DFT results

1. Si0.5Ge0.5(100), with OH on each dimer's Si and H on its Ge, on alternate sides of the row, etch step (*Ge)2(*GeH)Si(OH) + HF(g) + HF(g) → (*Ge)(*GeH)SiF(OH) + *GeH + HF(g) (HF breaking the Si-Ge back bond, with a second HF as the proton's relay), at the Si that starts bonded to O at 1.66, Ge at 2.39, Ge at 2.39 and Ge at 2.46 Å, whose 2.39 Å bond breaks, 1.22 nm² cell: HSE06-D3(BJ)//r2SCAN+rVV10 with a ωB97M-V cluster correction (remark: not checked against measurements; one random arrangement of the alloy) co-adsorption energy of both molecules before reaction (negative if bound) -1.29 eV, reaction energy (from the separated reactants to the separated products) -0.71 eV, reaction energy (from the separated reactants to the adsorbed products, before desorption) -1.01 eV
2. initially bare ZrN(100), after adsorbing 4.8 O per nm², removal of one surface atom as NO(g), 0.84 nm² cell: rev-vdW-DF2//r2SCAN+rVV10 (remark: not checked against measurements; a rebuilt layer, which a real surface needn't reach; an upper bound) removal energy (at the easiest site found, with any ligands taken from the surface) 10.47 eV